First-principles data

We ran DFT-r2SCAN on Mg4Ru5P2 [Pbam] and found that its mean Bader charge (Mg) is 1.56 e, its mean Bader charge (Ru) is -1.11 e and its mean Bader charge (P) is -0.35 e.

We ran DFT-r2SCAN on Sr2(CN2)BrCl [Cm] and found that its electron density of states mass is 0.47 m_e, its effective density of conduction states at 300 K is 8.1e+18 per cm³, its distance to the next conduction band is 0.63 eV, its hole mass is 3.0 m_e, its hole density of states mass is 5.4 m_e and its effective density of valence states at 300 K is 3.1e+20 per cm³.